Calculated properties

VAlO3 (P21/m), (100) surface, 14.7 Å film
functional: HISS
remark: not the ground state
calculated E_gap: 3.77 eV